Computed values

DFT-LDA gives FeSbO4 (ferric antimonate) (space group I41md) (ferromagnetic order) (remark: doubtful: it includes the strain energy of another functional's geometry) a formation energy of -1.60 eV/atom. HSE gives Ta3Ti4 (space group I4/mmm) (remark: doubtful: it relaxed to a cell whose proportions differ from the given one's by over 8%) a formation energy of 0.16 eV/atom. TPSS predicts that CaGe4O9 (space group C2) (remark: doubtful: it includes the strain energy of another functional's geometry) has a formation energy of -1.86 eV/atom. TM gives MnAu2Ga (space group Pmmm) (remark: doubtful: it includes the strain energy of another functional's geometry) a formation energy of -0.12 eV/atom. MACE-MPA-0 (machine-learned potential) gives NaBiTi2O6 (BNT) (space group P4mm) a formation energy of -2.58 eV/atom. r²SCAN predicts that TaNbW2 (space group Pmmm) has a formation energy of -0.05 eV/atom. optB88-vdW predicts that BaPdGa6 (space group P4/mmm) (remark: doubtful: it includes the strain energy of another functional's geometry) has a formation energy of -0.47 eV/atom. mBEEF predicts that MgSc2Ir (space group P4/mmm) has a formation energy of -0.56 eV/atom. N12 gives Li3MgRe2Pd18 (space group I4mm) (remark: doubtful: it includes the strain energy of another functional's geometry) a formation energy of -0.11 eV/atom. GGA-PBEsol predicts that VSn3S5Se3 (space group Cm) has a formation energy of -0.44 eV/atom. MS-B86bl predicts that NiPdSe2 (space group Pnnm) has a formation energy of -0.17 eV/atom. GGA-PBEsol predicts that Sc2MnFeIr2Al2 (space group P-4m2) has a formation energy of -0.60 eV/atom. HSE gives Ge3SnSeTe3 (space group R3m) (remark: doubtful: it includes the strain energy of another functional's geometry) a formation energy of -0.14 eV/atom. r²SCAN predicts that Mg2Zn3S5 (space group Imm2) has a formation energy of -1.24 eV/atom. MACE-MPA-0 (machine-learned potential) gives Ba3La6CoCu2 (space group P-31m) a formation energy of 0.02 eV/atom. WC predicts that Pd5AuP (space group P4/mmm) has a formation energy of -0.31 eV/atom.